| formula | space group | functional | remark | E_f [eV atom⁻¹] |
|---|---|---|---|---|
| cubic potassium cadmium fluoride | - | DFT-PBE | - | -2.42 |
| Rb5Sr2As3 | I4/mmm | DFT-PBE | - | -0.54 |
| Pb₂OF₅ | C2/m | DFT (LDA) | - | -1.99 |
| CuSbF₂Br₂ | P4mm | SevenNet-0 (machine-learned potential) | doubtful: it includes the strain energy of another functional's geometry | -1.20 |
| TlGaZr₂O₆ | Amm2 | DFT-PBEsol | - | -2.42 |
| TiHf₂SiO₈ | Pm | DFT-PBEsol | - | -3.21 |
| LaGeNO2 | Pmma | MACE-MPA-0 (machine-learned potential) | - | -1.88 |
| ZnCdSnO₃ | P4mm | r2SCAN+D3(BJ) | - | -1.10 |
| Ti2N2O | Cmc21 | PW91 | - | -2.05 |
| SnSi₃O₈ | C2 | DFT-PBE | doubtful: it includes the strain energy of another functional's geometry | -2.38 |
| KNaNiF₄ | I4mm | DFT-PBEsol | - | -2.25 |
| Ni₃As | P6₃/mmc | SevenNet-l3i5 (machine-learned potential) | - | -0.16 |
| HfZrS₂Se₂ | P3m1 | PBE+D3(BJ) | - | -1.51 |
| carbon dioxide (CO₂) | P6₂22 | DFT-PBE | - | -0.56 |
| LiNiP | P4/nmm | PET-OMat-S (machine-learned potential) | - | -0.63 |
| Ga₂NP | P6̄m2 | DFT-PBEsol | doubtful: it includes the strain energy of another functional's geometry | 0.51 |
| PtFe₄ | I4/mmm | DFT (r2SCAN) | doubtful: it includes the strain energy of another functional's geometry | -0.13 |
| HfTi₂VO₈ | P4̄m2 | DFT-PBEsol | - | -3.07 |
| copper aluminum ditelluride (CuAlTe₂) | R3̄m | DFT (LDA) | doubtful: it includes the strain energy of another functional's geometry | -0.10 |
| HgSnSeTe | R3m | SevenNet-l3i5 (machine-learned potential) | - | -0.20 |
| Y₂ScGaN₄ | R3̄m | MACE-MPA-0 (machine-learned potential) | - | -1.30 |
| Ni₂PBr | P6̄m2 | rev-vdW-DF2 | - | 0.05 |
| Pt₃PdSi₄ | Pm | WC | doubtful: it includes the strain energy of another functional's geometry | -0.68 |
| CuPt-type InAlP₂ | - | DFT (r2SCAN) | doubtful: it includes the strain energy of another functional's geometry | -0.53 |